Calculated properties

formula & space group & case & functional & remark & result \\
\hline
tetragonal Mg$_{3}$Ir$_{2}$Ag & P4/mmm & (110) face, 9.0 Å film & HSE06 & - & density of states within about 0.2 eV of the Fermi level 0.286 states/eV per atom \\
hexagonal Zr$_{2}$Ga & P6$_{3}$/mmc & - & LDA & - & density of states within about 0.2 eV of the Fermi level 0.946 states/eV per atom \\
hexagonal Y$_{3}$PtPd$_{2}$Sn$_{3}$ & P$\bar{6}$2m & - & HSE06 & - & density of states within about 0.2 eV of the Fermi level 0.275 states/eV per atom \\
rhombohedral Rh$_{4}$Co & R$\bar{3}$m & (11$\bar{2}$0) face, 4.0 Å film & PBEsol & - & density of states within about 0.2 eV of the Fermi level 1.761 states/eV per atom; spin polarisation near the Fermi level 2.22 %; largest spin moment on one atom 1.951 μB \\
orthorhombic ScPtAl & Pnma & (001) face, 3.8 Å film & optPBE-vdW & - & density of states within about 0.2 eV of the Fermi level 0.793 states/eV per atom \\
orthorhombic SnGe & Pmma & (001) face, 18.5 Å film, hydrogen-capped & r²SCAN & - & density of states within about 0.2 eV of the Fermi level 0.041 states/eV per atom; surface energy relative to the bulk and H2 molecules 0.863 J/m² \\
tetragonal HfZr$_{3}$NbN$_{5}$ & I4mm & - & r²SCAN & doubtful & density of states within about 0.2 eV of the Fermi level 0.337 states/eV per atom \\
orthorhombic La$_{3}$FeC$_{3}$ & Cmcm & (010) face, 10.6 Å film & HSE03 & - & density of states within about 0.2 eV of the Fermi level 0.330 states/eV per atom; spin polarisation near the Fermi level 16.89 %; largest spin moment on one atom 1.940 μB \\
orthorhombic ScPt$_{2}$Si & Cmcm & (010) face, 4.9 Å film & vdW-DF-cx & - & density of states within about 0.2 eV of the Fermi level 0.510 states/eV per atom \\
CaPd2Zn2 & I4/mmm & - & r²SCAN & - & density of states within about 0.2 eV of the Fermi level 0.318 states/eV per atom \\
CaY2O2 & I4/mmm & - & MS-PBEl & - & density of states within about 0.2 eV of the Fermi level 0.516 states/eV per atom \\
rhombohedral Au$_{2}$Sn$_{3}$ & R$\bar{3}$c & (10$\bar{1}$1) face, 11.7 Å film & TM & - & density of states within about 0.2 eV of the Fermi level 0.466 states/eV per atom \\
monoclinic BaIn$_{4}$Sb$_{2}$ & C2/m & - & HSE06 & - & density of states within about 0.2 eV of the Fermi level 0.242 states/eV per atom \\
tetragonal MnRu$_{5}$Al$_{4}$ & P4/mmm & (110) face, 6.3 Å film & r²SCAN & - & density of states within about 0.2 eV of the Fermi level 0.818 states/eV per atom; spin polarisation near the Fermi level -8.03 %; largest spin moment on one atom 3.531 μB \\
ZrPdNiSn & F-43m & (110) surface, 6.8 Å film & HSE06 & - & density of states within about 0.2 eV of the Fermi level 0.539 states/eV per atom \\
hexagonal Ti$_{4}$C$_{2}$SbP & P$\bar{6}$m2 & (11$\bar{2}$0) face, 7.9 Å film & HSE06 & - & density of states within about 0.2 eV of the Fermi level 0.302 states/eV per atom \\
La2FePdO6 & R-3 & (11-20) surface, 11.3 Å film & r²SCAN & not the ground state & density of states within about 0.2 eV of the Fermi level 0.111 states/eV per atom; spin polarisation near the Fermi level 98.14 %; largest spin moment on one atom 3.612 μB \\
tetragonal Zr$_{2}$InAl & P4/mmm & (110) face, 6.5 Å film & r2SCAN+rVV10 & - & density of states within about 0.2 eV of the Fermi level 0.878 states/eV per atom \\
rhombohedral dichromium carbide (Cr$_{2}$C) & R$\bar{3}$m & (11$\bar{2}$0) face, 4.1 Å film & r²SCAN & - & density of states within about 0.2 eV of the Fermi level 1.181 states/eV per atom \\
monoclinic Mg$_{4}$Co & C2/c & (001) face, 11.7 Å film & HISS & - & density of states within about 0.2 eV of the Fermi level 0.365 states/eV per atom; spin polarisation near the Fermi level 4.25 %; largest spin moment on one atom 1.881 μB \\
YSc2Te4 & C2/m & - & OFR2 & - & density of states within about 0.2 eV of the Fermi level 0.519 states/eV per atom \\
Cu3V2O8 & - & (001) film, about 12 Å thick, with S for the outermost O & optPBE-vdW & - & density of states within about 0.2 eV of the Fermi level 0.354 states/eV per atom; spin polarisation near the Fermi level -71.78 %; largest spin moment on one atom 0.437 μB \\
CuGePS & R3m & (11-20) surface, 5.6 Å film & r²SCAN & - & density of states within about 0.2 eV of the Fermi level 0.341 states/eV per atom \\
monoclinic Nb$_{5}$V & C2/m & (110) face, 6.1 Å film & r²SCAN & - & density of states within about 0.2 eV of the Fermi level 1.238 states/eV per atom \\